DFT results

When B$_{2}$Cd$_{2}$O$_{5}$ [#2] is calculated with r2SCAN, the calculated density is 5.14 g/cm3, the energy above the convex hull of competing phases is -3 meV atom⁻¹ and the cohesive energy is 5.25 eV/atom.